Computed values

DFT-HSE06 gives an O vacancy with added N near the interface of SiO2 on the polar faces of GaN (0.7 Å into the amorphous SiO2 from interface 1, the Ga face, (0001), of GaN against SiO2) (remark: one site in one model) a net spin magnetic moment in charge state +1 of 0.00 Bohr magnetons, a minimum bond length at the N atom (N–N bond), charge state +1 of 1.643 Å and a partial charge of the nitrogen atom from intrinsic atomic orbitals, charge state +1 of -0.65 e.
r²SCAN+rVV10 gives an Al atom (in C2H6Al; bonded to 2 C, and to Cl of the surface) of reacted AlMe3 (split into C2H6AlCl (with Cl from the slab, with no bond to the surface) and CH3 (on Si)) on (101) facet of SiO2 in the α-cristobalite phase capped with 4.9 Cl per nm² (θ = 0.61 nm⁻²) (remark: other products may be lower) a bonded Al–C distance of 1.94 Å, an adsorbate–substrate bond distance d(Al–Cl) of 2.13 Å and a z coordinate relative to the highest non-hydrogen atom of the slab without adsorbate of 1.5 Å.
HSE06 on r²SCAN geometries predicts that an O atom (neighbours Ga at 1.97 Å (which has 6 O), In at 2.14 Å (6 O), In at 2.23 Å (6 O), In at 2.47 Å (5 O); 3.54 Å from the defect) at an O vacancy holding one H (charge -1; as H on metal; the missing O was bonded to 3 In and 1 Ga; nearest metals Ga at 1.7 Å, In at 2.0 Å, In at 2.4 Å, In at 2.7 Å and In at 2.9 Å) in a-InGaO (In:Ga = 1:1) (remark: such values missed their lab check; a learned potential made the glass; the structure isn't a minimum in HSE06; it may ionize in a larger cell; metals trap two of the electrons, and in HSE06 such forms are almost never as stable as charge +1; the sign means little, as η is near 1) has a ¹⁷O NMR quadrupolar coupling parameter C_Q of 3.09 MHz and an EFG asymmetry parameter η of 0.89.
dielectric-dependent r²SCAN hybrid on r²SCAN geometries gives V on Si's site at the C core of the 90° Shockley partial in SiC (F-43m) (Burgers vector 1/6⟨112⟩, line along ⟨110⟩, glide plane (111), core structure: glide set, with the double-period reconstruction, one defect per 12.3 Å of line) (remark: the same calculation in r2SCAN missed its lab check in Si) a dislocation binding energy with the Fermi level at the middle of the band gap, positive if attractive, defect charge +1 in the bulk and 0 at the dislocation core of 0.92 eV.
DFT-PBEsol predicts that C substituting for Si at the (113) twin boundary in C54 TiSi2 (one solute atom per 0.72 nm², with a the shortest axis and c the longest) (remark: not checked against measurements; the solute relaxes over 1 Å off that site) has a segregation energy from its most stable form, off the lattice sites beside an empty Si site, in bulk TiSi2 (negative if bound) (most stable site) of -1.90 eV.
binary-encounter-Bethe (BEB) theory on Hartree-Fock orbitals with an ωB97M-V threshold predicts that gaseous GaH(OH)2 (name: hydridodihydroxogallium) (remark: this method missed its lab check) has a peak electron-impact total ionization cross section (TICS) of 6.62 Å².
DFT-HSE06 gives V_Si near the interface of a pseudomorphic Ge film on Si(001) (0.7 Å inside Si, measured from interface 1, 2 Ge + 2 Si bonded) (remark: one site in one model; one charge is only metastable; a nearby site is lower; a lower state of another sort isn't counted; this method missed its lab check) an unrelaxed charge transition level (0 → -1, initial-state geometry) with respect to the valence band top of Ge of 0.01 eV, a reorganisation energy released in charge state -1 after vertical charge transition from 0 of 0.16 eV, an unrelaxed charge transition level (-1 → 0, initial-state geometry) with respect to the valence band top of Ge of -0.27 eV, a reorganisation energy released in charge state 0 after vertical charge transition from -1 of 0.11 eV and a mass-weighted atomic displacement on charge capture or emission, ΔQ (0/-1) of 2.7 amu^½ Å.
DFT-r2SCAN predicts that P on In's site next to a vacancy of In in zinc-blende InP (F-43m) (charge -1, Cs symmetry, atom: the defect's P, with 4 P as neighbours) (remark: further local modes may be missing) has an Einstein wavenumber ν̃_E in the stiffest direction with the remaining atoms held fixed of 337 1/cm, a second-highest vibrational wavenumber from the single-atom partial Hessian (all other atoms frozen) of 308 1/cm and a lowest principal Einstein frequency of the atom with the rest of the lattice held fixed of 308 1/cm.